Calculated properties

Calculations on rhombohedral F6 Ir1 K1 (R-3) with HSE06 yield a calculated direct gap Eg^dir of 2.01 eV.
Calculations on orthorhombic Ag2 Ge1 Mg1 S4 (Pmn21) with r2SCAN+rVV10 yield a modulus of rigidity of 15 GPa and a Young's modulus E of 43 GPa.